Computed values

perovskite SrTiO3 with 1 Zn for Ti and 2 Ta for Ti in 4 formula units, lowest arrangement found, stress-free, space group P1, pseudocubic axes a ≤ b ≤ c / r2SCAN+rVV10 (remark: not checked against measurements) / lattice constant a: 3.962 Å / lattice constant b: 3.963 Å / lattice constant c: 3.979 Å / volume per formula unit: 62.47 Å³ / mean bond angle at the anions that join octahedra: 165.5 degrees / largest deviation of a cell angle from 90°: 0.2 degrees
Li adatom defect in free-standing monolayer InSe / r2SCAN+rVV10 (remark: depends on the cell's size; such values missed their lab check) / transition level above valence band (0/-1): 2.32 eV / transition level below conduction band (0/-1): -0.25 eV / transition level relative to the vacuum level (0/-1): -3.95 eV
surface-bound Rh(c-CH₂CHCHCHCHCH) on Rh (211) / RPBE//rev-vdW-DF2 (remark: the same calculation in rev-vdW-DF2 missed its lab check) / formation energy (against Rh(s), CH4(g) and H2(g)): 6.34 eV
wurtzite GaN [P63mc], Ge on N's site, net spin 2 μB at charge +1 and 1 μB at charge 0 / DD-r2SCAN (remark: such values missed their lab check) / relaxation energy (charge +1, from the geometry of charge 0): 0.53 eV / Huang Rhys factor (charge +1, from the geometry of charge 0): 13 / effective phonon energy (charge +1, along the +1/0 configuration coordinate): 35 meV / relaxation energy (charge 0, from the geometry of charge +1): 0.57 eV / Huang Rhys factor (charge 0, from the geometry of charge +1): 13 / effective phonon energy (charge 0, along the +1/0 configuration coordinate): 38 meV
a-InGaZnO₄ at a low density of 5.24 g/cm³, Ga atom (bonded to 4 O; 3.48 Å from the defect) at an O vacancy (charge +2; the missing O was bonded to 1 In, 1 Ga and 1 Zn; nearest metals In at 2.2 Å, Zn at 2.7 Å, Ga at 2.8 Å, Zn at 3.0 Å and Zn at 3.2 Å) / r²SCAN (remark: not checked against measurements; a learned potential made the glass; without the cell's charged background, about 0.2 eV higher per unit of positive charge; with the core hole its sign may differ) / initial-state Ga 1s binding-energy shift (relative to its element's mean in the defect-free film): -0.11 eV / initial-state Ga 1s binding-energy shift (relative to the same atom without the defect): 0.18 eV
adsorbate-free Ir(111), N atom (bonded to 2 C and Sn; one of 2 alike) of intact adsorbed Sn(NMe2)4, coverage 0.98 per nm² / PBEsol ΔSCF on r2SCAN+rVV10 geometries (remark: its lab check passed, but had no case like this; partly dissociated, with a bond stretched by over 18%; at best metastable, as a reacted form is lower) / core-level N 1s binding energy (from the Fermi level, calibrated to one measured line): 397.23 eV
diamond cubic Si, defect pair of gallium on a lattice site and boron on a lattice site (Ga_Si–B_Si), in its lowest form at each charge / HSEsol / lowest principal value of the elastic dipole (positive if it expands the crystal) (charge -1, Fermi level at the valence band top): -12.2 eV / middle principal value of the elastic dipole (positive if it expands the crystal) (charge -1, Fermi level at the valence band top): -6.5 eV / highest principal value of the elastic dipole (positive if it expands the crystal) (charge -1, Fermi level at the valence band top): -6.5 eV
gaseous NH2Cl, name: chloroamine / ωB97X-D3(BJ) / N-H distance (center to ligand): 1.016 Å / N-Cl distance: 1.733 Å / Cl-N-H angle: 105 degrees / H-N-H angle: 107 degrees